Simulation summary

trigonal SrMg$_{2}$N$_{2}$ in No. 164, neutral interstitial strontium, 30-atom supercell, referenced to the pure elements | PET-OMat-S (machine-learned potential) | energy of formation 6.70 eV